DFT results

* low-density a-InGaZnO4 (ρ = 4.75 g/cm³), Zn atom (bonded to 4 O; to 3 O without the defect; 3.82 Å from the defect) at an O vacancy (charge 0; the missing O was bonded to 3 In; nearest metals In at 1.9 Å, In at 2.1 Å, In at 2.4 Å, Ga at 3.3 Å and Ga at 3.6 Å): r2SCAN meta-GGA (remark: not checked against measurements; a learned potential made the glass; with the core hole its sign may differ) initial-state Zn 1s core-level binding energy shift relative to the Zn average in the defect-free film 0.51 eV, initial-state chemical shift of the Zn 1s XPS binding energy from the same atom's defect-free value 0.23 eV